DFT results

According to ωB97M-V/SMD//B3LYP-D4, Si–O hydrolysis (cluster: SiF<sub>3</sub>-OSi(OH)<sub>2</sub>F, model for: SiO<sub>2</sub>, reagent and solvent: water) (3 additional explicit water molecules, pure water, associative mechanism) (remark: this method missed its lab check) has a Gibbs free energy of the fourth transition state (Si-O bond cleavage) relative to the separated reactants at 25 °C of 20.5 kJ mol⁻¹ and a ΔG of the product complex vs. separated reactants (25 °C) of 13.2 kJ mol⁻¹. At the PBE0-D3(BJ)/SMD//B3LYP-D4 level, H<sub>3</sub>PO<sub>4</sub>-mediated Si–N bond cleavage in the Si(NHSiH<sub>3</sub>)(NH<sub>2</sub>)<sub>2</sub>-NH<sub>2</sub> cluster model of SiN_x in water (3 additional explicit water molecules, 1 M etchant, associative mechanism) (remark: this method missed its lab check) shows a free energy of the fourth transition state (forming the Si–O bond) with respect to the isolated reactants at 25 °C of -32.1 kJ mol⁻¹, a G(INT4, adduct) − G(separated reactants) at 25 °C of -106.1 kJ mol⁻¹, a relative free energy ΔG of the Si–N bond-breaking transition state TS5 at 25 °C (separated reactants taken as zero) of -65.1 kJ mol⁻¹ and a ΔG of the product complex vs. separated reactants (25 °C) of -122.5 kJ mol⁻¹. According to LC-ωPBE-D3(BJ)/SMD//B3LYP-D4, Si–N bond cleavage by aqueous HF<sub>2</sub>⁻ in the silicon nitride cluster model SiF<sub>3</sub>-N(SiH<sub>3</sub>)<sub>2</sub> (3 additional explicit water molecules, 1 M etchant, associative mechanism) (remark: this method missed its lab check) has a Gibbs free energy of the fourth transition state (Si-N bond cleavage) relative to the separated reactants at 25 °C of -42.1 kJ mol⁻¹ and a ΔG of the product complex vs. separated reactants (25 °C) of -67.5 kJ mol⁻¹. At the ωB97M-V/C-PCM//B3LYP-D4 level, the aqueous cleavage of the Si-N bond of SiH(NH2)2-NHSiH3 (a cluster model of hydrogen-rich nitride or polysilazane) by H3PO4 (3 further explicit waters, etchant at 1 mol/L, associative path) (remark: this method missed its lab check; in ωB97M-V/SMD it lies below a neighboring minimum, so is no barrier from that side) shows a ΔG<sub>TS4</sub> relative to the sum of the isolated reactants (H transfer, T = 25 °C) of -44.3 kJ mol⁻¹. According to PBE0-D3(BJ)/SMD//B3LYP-D4, aqueous-phase Si–N bond cleavage by H2O in the silicon nitride model cluster Si(NH<sub>2</sub>)F<sub>2</sub>-NHSiH<sub>3</sub> (3 additional explicit water molecules, pure water, associative mechanism) (remark: this method missed its lab check) has a free energy of the fourth transition state (forming the Si–O bond) with respect to the isolated reactants at 25 °C of 15.6 kJ mol⁻¹, a G(INT4, adduct) − G(separated reactants) at 25 °C of 6.4 kJ mol⁻¹, a relative Gibbs free energy of TS5 (2 H transfers, 25 °C, separated reactants = 0) of 19.8 kJ mol⁻¹, a relative Gibbs energy of intermediate 5 (adduct, 25 °C, separated reactants = 0) of -38.9 kJ mol⁻¹, a free-energy change at 25 °C on going from the separated reactants to the sixth transition state (cleavage of the Si-N bond) of -17.5 kJ mol⁻¹ and a ΔG of the product complex vs. separated reactants (25 °C) of -55.6 kJ mol⁻¹. According to PBE0-D3(BJ)/SMD//B3LYP-D4, HF<sub>2</sub>⁻ attack on a GeCl<sub>3</sub>-OGeH<sub>3</sub> cluster representing GeO<sub>2</sub> with Ge–O bond rupture in aqueous medium (3 additional explicit water molecules, 1 M etchant, associative mechanism) (remark: this method missed its lab check) has a Gibbs free energy of the fourth transition state (Ge-O bond cleavage) relative to the separated reactants at 25 °C of 29.1 kJ mol⁻¹ and a ΔG of the product complex vs. separated reactants (25 °C) of -7.4 kJ mol⁻¹. According to ωB97M-V/SMD//B3LYP-D4, the aqueous cleavage of the Si-O bond of SiF3-OSi(OH)2F (a cluster model of SiO2) by HF2⁻ (3 further explicit waters, etchant at 1 mol/L, associative path) (remark: this method missed its lab check) has a Gibbs free energy of the fourth transition state (Si-O bond cleavage) relative to the separated reactants at 25 °C of -38.7 kJ mol⁻¹ and a ΔG of the product complex vs. separated reactants (25 °C) of -59.5 kJ mol⁻¹. At the ωB97M-V/C-PCM//B3LYP-D4 level, the aqueous cleavage of the Ge-O bond of GeF3-OSiH3 (a cluster model of SiGe's oxide) by F⁻ (3 further explicit waters, etchant at 1 mol/L, associative path) (remark: this method missed its lab check) shows a Gibbs free energy of the fourth transition state (Ge-O bond cleavage) relative to the separated reactants at 25 °C of -54.8 kJ mol⁻¹ and a ΔG of the product complex vs. separated reactants (25 °C) of -80.4 kJ mol⁻¹. At the DLPNO-CCSD(T)/CBS//B3LYP-D4 plus ωB97M-V/SMD solvation level, the aqueous oxidation of the Si-H bond of Si(NH2)3-H (a cluster model of hydrogen-rich nitride or polysilazane) by H2O2 (3 further explicit waters, etchant at 1 mol/L, multistep oxidation) (remark: this method missed its lab check; in ωB97M-V/SMD it lies below a neighboring minimum, so is no barrier from that side) shows a ΔG(isolated reactants → TS4 with 2 H transfers) at 25 °C of 56.3 kJ mol⁻¹. At the DLPNO-CCSD(T)/CBS//B3LYP-D4 plus ωB97M-V/SMD solvation level, Si–O bond cleavage in Si(NH<sub>2</sub>)<sub>3</sub>-OSiH<sub>3</sub> (silicon oxynitride cluster model) by H2O in aqueous solution (3 additional explicit water molecules, pure water, associative mechanism) (remark: this method missed its lab check) shows a free energy of the fourth transition state (forming the Si–O bond) with respect to the isolated reactants at 25 °C of 59.0 kJ mol⁻¹, a G(INT4, adduct) − G(separated reactants) at 25 °C of -10.0 kJ mol⁻¹, a relative free energy ΔG of the Si–O bond-breaking transition state TS5 at 25 °C (separated reactants taken as zero) of 39.0 kJ mol⁻¹ and a ΔG of the product complex vs. separated reactants (25 °C) of -13.8 kJ mol⁻¹. According to DLPNO-CCSD(T)/CBS//B3LYP-D4 plus ωB97M-V/SMD solvation, aqueous-phase Si–N bond cleavage by H2O in the silicon nitride model cluster Si(NH<sub>2</sub>)(OH)<sub>2</sub>-NH<sub>2</sub> (3 additional explicit water molecules, pure water, associative mechanism) (remark: this method missed its lab check) has a Gibbs free energy of the fourth transition state (Si-N bond cleavage) relative to the separated reactants at 25 °C of 4.5 kJ mol⁻¹ and a ΔG of the product complex vs. separated reactants (25 °C) of -36.1 kJ mol⁻¹. According to LC-ωPBE-D3(BJ)/SMD//B3LYP-D4, the aqueous-phase hydrolysis of the Si-N linkage by H<sub>3</sub>O⁺ in the Si(NH<sub>2</sub>)<sub>3</sub>-NHSi(CH<sub>3</sub>)<sub>3</sub> cluster representing SiCN (3 additional explicit water molecules, 1 M etchant, associative mechanism) (remark: this method missed its lab check; in ωB97M-V/SMD it lies below a neighboring minimum, so is no barrier from that side) has a ΔG<sub>TS4</sub> relative to the sum of the isolated reactants (H transfer, T = 25 °C) of -51.9 kJ mol⁻¹. At the ωB97M-V/C-PCM//B3LYP-D4 level, the aqueous cleavage of the Si-N bond of Si(NH2)2(OH)-NHSiH3 (a cluster model of silicon nitride) by HF with acetic acid (3 further explicit waters, etchant at 1 mol/L, its parts already together, associative path) (remark: this method missed its lab check) shows a ΔG(isolated reactants → TS4 with 2 H transfers) at 25 °C of 15.9 kJ mol⁻¹, a G(INT4, adduct) − G(separated reactants) at 25 °C of -62.2 kJ mol⁻¹, a relative free energy ΔG of the Si–N bond-breaking transition state TS5 at 25 °C (separated reactants taken as zero) of -48.0 kJ mol⁻¹ and a ΔG of the product complex vs. separated reactants (25 °C) of -82.5 kJ mol⁻¹. According to LC-ωPBE-D3(BJ)/SMD//B3LYP-D4, acid attack by aqueous H<sub>3</sub>O⁺ on the silicon nitride model cluster Si(NHSiH<sub>3</sub>)(OH)<sub>2</sub>-NHSiH<sub>3</sub> with hydrolysis of its Si–N bond (3 additional explicit water molecules, 1 M etchant, associative mechanism) (remark: this method missed its lab check; no saddle was found, so a constrained structure stands in for it) has a Gibbs free energy of the fourth transition state (Si-N bond cleavage) relative to the separated reactants at 25 °C of 16.0 kJ mol⁻¹. According to ωB97M-V/SMD//B3LYP-D4, the aqueous oxidation of the Si-P bond of SiH2(OH)-PH2 (a cluster model of phosphorus-doped silicon) by peracetic acid (reactants plus 3 explicit H2O, etchant conc. 1 M, multistep oxidative route) (remark: this method missed its lab check) has a free energy of the fourth transition state (forming the Si–O bond) with respect to the isolated reactants at 25 °C of -284.7 kJ mol⁻¹, a Gibbs energy of the fourth intermediate relative to the separated reactants (adduct after the oxidant has split, 25 °C) of -301.4 kJ/mol and a ΔG of the product complex vs. separated reactants (25 °C) of -400.7 kJ mol⁻¹. At the ωB97M-V/C-PCM//B3LYP-D4 level, the GeHF<sub>2</sub>-GeH<sub>3</sub> + F⁻ reaction in water (Ge-Ge cleavage, Ge cluster model) (3 additional explicit water molecules, 1 M etchant, associative mechanism) (remark: this method missed its lab check) shows a ΔG<sub>TS4</sub> relative to the sum of the isolated reactants (H transfer, T = 25 °C) of 93.9 kJ mol⁻¹ and a ΔG of the product complex vs. separated reactants (25 °C) of -23.8 kJ mol⁻¹. According to DLPNO-CCSD(T)/CBS//B3LYP-D4 plus ωB97M-V/SMD solvation, Si–O scission by aqueous F⁻ in borosilicate glass modeled as the SiF<sub>3</sub>–OB(OH)<sub>2</sub> cluster (3 additional explicit water molecules, 1 M etchant, associative mechanism) (remark: this method missed its lab check) has a Gibbs free energy of the fourth transition state (Si-O bond cleavage) relative to the separated reactants at 25 °C of -14.8 kJ mol⁻¹ and a ΔG of the product complex vs. separated reactants (25 °C) of -38.7 kJ mol⁻¹. According to LC-ωPBE-D3(BJ)/SMD//B3LYP-D4, Ge–H bond oxidation in GeF<sub>3</sub>-H by aqueous HO<sub>2</sub>⁻ (reactants plus 3 explicit H2O, etchant conc. 1 M, multistep oxidative route) (remark: this method missed its lab check) has a ΔG(isolated reactants → TS4 with 2 H transfers) at 25 °C of -8.2 kJ mol⁻¹, a G(INT4, adduct) − G(separated reactants) at 25 °C of -12.4 kJ mol⁻¹, a Gibbs energy of the fifth transition state relative to the separated reactants (H-O forms, Ge-H breaks and O-O breaks, 25 °C) of 58.8 kJ/mol and a ΔG of the product complex vs. separated reactants (25 °C) of -457.5 kJ mol⁻¹. At the ωB97M-V/C-PCM//B3LYP-D4 level, Si-Si scission by HF<sub>2</sub>⁻(aq) (Si model cluster: Si(OH)F<sub>2</sub>-SiH<sub>3</sub>) (3 additional explicit water molecules, 1 M etchant, associative mechanism) (remark: this method missed its lab check; in ωB97M-V/SMD it lies below a neighboring minimum, so is no barrier from that side) shows a ΔG<sub>TS4</sub> relative to the sum of the isolated reactants (H transfer, T = 25 °C) of 30.7 kJ mol⁻¹ and a relative Gibbs free energy of TS5 (2 H transfers, 25 °C, separated reactants = 0) of 29.2 kJ mol⁻¹. According to ωB97M-V/SMD//B3LYP-D4, the aqueous Si(OSiH<sub>3</sub>)<sub>2</sub>F-OSiH<sub>3</sub> + NH<sub>3</sub> reaction (Si–O cleavage, SiO<sub>2</sub> cluster model) (3 additional explicit water molecules, 1 M etchant, associative mechanism) (remark: this method missed its lab check; the vibrations don't confirm a saddle) has a Gibbs free energy of the fourth transition state (Si-O bond cleavage) relative to the separated reactants at 25 °C of 69.7 kJ mol⁻¹. According to ωB97M-V/C-PCM//B3LYP-D4, the aqueous-phase reaction of HF, aided by H<sub>3</sub>O⁺, with the silicon nitride model compound Si(NH<sub>2</sub>)<sub>2</sub>F-NHSiH<sub>3</sub> to break the Si–N bond (explicit solvation by 3 extra waters, 1 molar etchant in preassociated form, associative channel) (remark: this method missed its lab check) has a ΔG(isolated reactants → TS4 with 2 H transfers) at 25 °C of -90.5 kJ mol⁻¹, a G(INT4, adduct) − G(separated reactants) at 25 °C of -158.0 kJ mol⁻¹, a relative free energy ΔG of the Si–N bond-breaking transition state TS5 at 25 °C (separated reactants taken as zero) of -129.0 kJ mol⁻¹ and a ΔG of the product complex vs. separated reactants (25 °C) of -170.8 kJ mol⁻¹. At the ωB97M-V/C-PCM//B3LYP-D4 level, Si–N bond cleavage by H2O in the hydrogen-rich nitride or polysilazane cluster model SiH(NH<sub>2</sub>)<sub>2</sub>-NHSiH<sub>3</sub> in aqueous solution (3 additional explicit water molecules, pure water, associative mechanism) (remark: this method missed its lab check) shows a Gibbs free energy of the fourth transition state (Si-N bond cleavage) relative to the separated reactants at 25 °C of 25.7 kJ mol⁻¹ and a ΔG of the product complex vs. separated reactants (25 °C) of -30.1 kJ mol⁻¹. According to PBE0-D3(BJ)/SMD//B3LYP-D4, the aqueous oxidation of the Si-Si bond of Si(SiH3)F2-SiH3 (a cluster model of silicon) by HO2⁻ (3 further explicit waters, etchant at 1 mol/L, multistep oxidation) (remark: this method missed its lab check) has a Gibbs energy of the fourth transition state relative to the separated reactants (Si-O forms, Si-Si breaks, O-O breaks and H transfer, 25 °C) of -24.6 kJ/mol and a ΔG of the product complex vs. separated reactants (25 °C) of -562.4 kJ mol⁻¹. According to DLPNO-CCSD(T)/CBS//B3LYP-D4 plus ωB97M-V/SMD solvation, the aqueous cleavage of the Si-N bond of Si(OH)3-NH2 (a cluster model of silicon nitride) by F⁻ (1 further explicit water, etchant at 1 mol/L, associative path) (remark: this method missed its lab check; with so few waters the separated reactants lie too high, so the etchant seems too reactive) has a Gibbs free energy of the fourth transition state (Si-N bond cleavage) relative to the separated reactants at 25 °C of -3.0 kJ mol⁻¹ and a ΔG of the product complex vs. separated reactants (25 °C) of -47.7 kJ mol⁻¹. According to LC-ωPBE-D3(BJ)/SMD//B3LYP-D4, the aqueous Y(OH)F(H<sub>2</sub>O)-OY(OH)<sub>2</sub>(H<sub>2</sub>O) + H<sub>3</sub>PO<sub>4</sub> reaction (Y–O cleavage, Y<sub>2</sub>O<sub>3</sub> cluster model) (plus 3 explicit H2O, etchant conc. 1 M, route beginning with attachment of the incoming group to the metal) (remark: this method missed its lab check; the vibrations don't confirm a saddle; includes the metal's uptake of water; the metal may hold too few waters; forms with a further bridge, which can be much lower, were left out) has a Gibbs free energy of the fourth transition state (Y-O bond cleavage) relative to the separated reactants at 25 °C of -135.4 kJ mol⁻¹. According to r2SCAN-D4/SMD//B3LYP-D4, acid attack by aqueous H<sub>3</sub>O⁺ on the silicon nitride model cluster Si(NH<sub>2</sub>)(OH)<sub>2</sub>-NHSiH<sub>3</sub> with hydrolysis of its Si–N bond (3 additional explicit water molecules, 1 M etchant, associative mechanism) (remark: this method missed its lab check) has a Gibbs free energy of the fourth transition state (Si-N bond cleavage) relative to the separated reactants at 25 °C of -32.8 kJ mol⁻¹ and a ΔG of the product complex vs. separated reactants (25 °C) of -58.6 kJ mol⁻¹. At the ωB97M-V/C-PCM//B3LYP-D4 level, Si-O bond breaking (Sn silicate cluster: Si(OH)<sub>3</sub>-OSn(OH)<sub>3</sub>, etching species: HF<sub>2</sub>⁻, solvent: water) (3 additional explicit water molecules, 1 M etchant, associative mechanism) (remark: this method missed its lab check; includes the metal's uptake of water; the metal may hold too few waters; forms with a further bridge, which can be much lower, were left out) shows a free energy of the fourth transition state (Si–O bond breaking with hydrogen transfer) with respect to the isolated reactants at 25 °C of -30.3 kJ mol⁻¹ and a ΔG of the product complex vs. separated reactants (25 °C) of -61.2 kJ mol⁻¹. At the ωB97M-V/SMD//B3LYP-D4 level, the oxidation of the Ge–Si bond in Ge(SiH<sub>3</sub>)(OH)<sub>2</sub>-SiH<sub>3</sub> (a cluster model of SiGe) by aqueous H<sub>2</sub>O<sub>2</sub> in the presence of HF (stepwise oxidation mechanism, with 3 additional explicit waters, etchant as a preformed complex at 1 M) (remark: this method missed its lab check; no saddle was found, so a constrained structure stands in for it) shows a free energy of the fourth transition state (forming the Si–O bond) with respect to the isolated reactants at 25 °C of 15.4 kJ mol⁻¹. At the ωB97M-V/C-PCM//B3LYP-D4 level, the aqueous SiF<sub>3</sub>-OSi(OH)<sub>2</sub>F + HF reaction (Si–O cleavage, SiO<sub>2</sub> cluster model) (3 additional explicit water molecules, 1 M etchant, associative mechanism) (remark: this method missed its lab check) shows a Gibbs free energy of the fourth transition state (Si-O bond cleavage) relative to the separated reactants at 25 °C of 27.4 kJ mol⁻¹ and a ΔG of the product complex vs. separated reactants (25 °C) of 19.4 kJ mol⁻¹. According to PBE0-D3(BJ)/SMD//B3LYP-D4, HF<sub>2</sub>⁻ attack on a TaO(OH)<sub>2</sub>-OTaO(OH)<sub>2</sub> cluster representing Ta<sub>2</sub>O<sub>5</sub> with Ta–O bond rupture in aqueous medium (plus 3 explicit H2O, etchant conc. 1 M, route beginning with attachment of the incoming group to the metal) (remark: this method missed its lab check; no saddle was found, so a constrained structure stands in for it; includes the metal's uptake of water; the metal may hold too few waters; forms with a further bridge, which can be much lower, were left out) has a Gibbs free energy of the fourth transition state (Ta-O bond cleavage) relative to the separated reactants at 25 °C of -59.0 kJ mol⁻¹. At the PBE0-D3(BJ)/SMD//B3LYP-D4 level, F⁻-assisted hydrolysis of the Si–O bond in Si(OSiH<sub>3</sub>)<sub>2</sub>(OH)-OSiH<sub>3</sub> (SiO<sub>2</sub> cluster model) in aqueous solution (3 additional explicit water molecules, 1 M etchant, associative mechanism) (remark: this method missed its lab check) shows a Gibbs free energy of the fourth transition state (Si-O bond cleavage) relative to the separated reactants at 25 °C of 70.8 kJ mol⁻¹ and a ΔG of the product complex vs. separated reactants (25 °C) of 15.6 kJ mol⁻¹. According to ωB97M-V/C-PCM//B3LYP-D4, Si-O bond breaking by H<sub>3</sub>PO<sub>4</sub> (aqueous, SiO_xN_y cluster model Si(NH<sub>2</sub>)<sub>2</sub>(OH)-OSiH<sub>3</sub>) (3 additional explicit water molecules, 1 M etchant, associative mechanism) (remark: this method missed its lab check; in ωB97M-V/SMD it lies below a neighboring minimum, so is no barrier from that side) has a ΔG(isolated reactants → TS4 with 2 H transfers) at 25 °C of 6.1 kJ mol⁻¹.